Calculated properties

At the r²SCAN+rVV10 level, Pd(001) on a MgTiO3(10−14) substrate (remark: this method failed a lab check: a work of adhesion's change between two substrates) shows a W_sep of 1.14 J m⁻², a work of adhesion (capped at twice the metal surface energy) of 1.14 J m⁻² and an equilibrium contact angle of 117 °. According to r²SCAN+rVV10, orthorhombic CaAg(010)/monoclinic As2Se3(010) has a minimum interfacial distance of 2.61 Å and an interface dipole barrier of -2.01 eV. At the r²SCAN+rVV10 level, Al3Sc(111) on a NiGe(111) substrate shows an equilibrium interface separation deq of 1.78 Å. At the r²SCAN level, the GaAs/Ge(110) heterojunction with Be replacing an interfacial Ge atom (impurity sheet density 1.46×10¹⁴ cm⁻²) shows a dopant segregation energy (interface minus Ge bulk) of -0.13 eV.